DFT results

With PBEsol+DMFT, we obtain for a (110)-oriented surface of tetragonal Ni₈Sb (I4/mmm, #139) (10.6 Å film) a largest local d moment surviving at long times in the paramagnet of 0.450 Bohr magnetons, a max. instantaneous d moment of 1.017 Bohr magnetons and a quasiparticle mass enhancement of 2.257.
Calculations on a (001)-oriented surface of tetragonal IrCo₈ (I4/mmm, #139) (5.3 Å film) with PBEsol+DMFT yield a largest local d moment surviving at long times in the paramagnet of 1.329 Bohr magnetons, a max. instantaneous d moment of 1.796 Bohr magnetons and a quasiparticle mass enhancement of 3.212.
Calculations on CsAgRuBrCl5 (P1) with PBEsol+DMFT yield a largest local d moment surviving at long times in the paramagnet of 1.725 Bohr magnetons and a max. instantaneous d moment of 2.109 Bohr magnetons.
With PBEsol+DMFT, we obtain for a 2D sheet of rhombohedral titanium monofluoride (TiF) (R3̄m, #166) (2 layers) a largest local d moment surviving at long times in the paramagnet of 0.089 Bohr magnetons, a max. instantaneous d moment of 1.553 Bohr magnetons and a quasiparticle mass enhancement of 1.248.
Calculations on Y_La in rhombohedral La₂FeSnO₆ (R3̄, #148) (1 in 6) with PBEsol+DMFT (remark: not the ground state) yield a largest local d moment surviving at long times in the paramagnet of 3.834 Bohr magnetons and a max. instantaneous d moment of 3.860 Bohr magnetons.
Calculations on Fe_Ni in eta-carbide-type Ti₄Ni₂O (1 in 8) with PBEsol+DMFT yield a largest local d moment surviving at long times in the paramagnet of 0.398 Bohr magnetons and a max. instantaneous d moment of 1.859 Bohr magnetons.
With PBEsol+DMFT, we obtain for neutral V_Ni (next to 4 Al, 5 Co and 3 Ni) in monoclinic Co₂Ni₃Al₂ (C2/m, #12) (28-atom cell) a largest local d moment surviving at long times in the paramagnet of 0.720 Bohr magnetons and a max. instantaneous d moment of 1.546 Bohr magnetons.
Calculations on a (001)-oriented surface of tetragonal Fe₃Co₂ (I4/mmm, #139) (14.1 Å film) with PBEsol+DMFT yield a largest local d moment surviving at long times in the paramagnet of 2.747 Bohr magnetons and a max. instantaneous d moment of 2.893 Bohr magnetons.